DFT results

r²SCAN predicts that ErNiSn (space group P63mc) has a formation energy of -0.67 eV/atom.
r2SCAN+rVV10 gives Gd3RuO7 (space group Cmcm) a formation energy of -3.02 eV/atom.
r2SCAN+rVV10 predicts that chalcopyrite CdSnAs2 (space group I-42d) (no spin) has a volume of 28.0 Å³/atom.
HSE06+D3 gives B2SeS (space group P2/m) a calculated band gap of 2.47 eV.
r2SCAN+rVV10 gives Mg3N6Te2 (space group R-3) a shear modulus of 67 GPa and a Young's modulus of 171 GPa.
r2SCAN+rVV10 predicts that Ti5Pb18TeO36 (space group Cm) has a density of 8.35 g/cm³ and a cohesive energy of 4.73 eV/atom.
r2SCANh gives Sn7Ge15IrSbO48 (space group P1) a calculated band gap of 1.76 eV.
HSE06 gives Re4Ag12O16Te3Se (space group R3) a calculated band gap of 1.97 eV.
a calculation of effective masses (r2SCAN on HSE06's structure, without spin-orbit coupling) gives Ga3LiO2N2 (space group Pmc2_1) a density-of-states mass of the electrons of 0.27 mₑ, a density-of-states mass of the holes of 2.06 mₑ, a mean hole mass of 0.98 mₑ, an electrons' least distance to the next band, among the states near their edge of 1.69 eV, an electron mass in the lightest direction of 0.26 mₑ and an electron mass in the heaviest direction of 0.32 mₑ.
r²SCAN gives CrTbSi (space group P4/nmm) (remark: 4f moments left out) a net magnetic moment of 0.00 μB/atom.
r²SCAN predicts that the (010) surface of NaBiS2 (space group Fdd2) has an ionization energy of 5.27 eV.
r²SCAN predicts that V4Si9 (space group C222) (remark: the magnetic order is undecided) has a net magnetic moment of 0.05 μB/atom.